Simulation summary

* monoclinic Ga₂SrGeSiO₈ [No. 14]: r2SCAN enthalpy of formation -2.5 eV/atom
* monoclinic OsAlCa₂O₆ [No. 14]: r2SCAN bulk modulus 196 GPa